| formula | space group | case | method | ΔEf [eV] |
|---|---|---|---|---|
| GeSi3 | No. 115 | neutral Ge-on-Si antisite defect (GeSi) (next to 4 Si), supercell of 32 atoms, under germanium-rich conditions | MACE-MPA-0 (machine-learned potential) | 0.1 |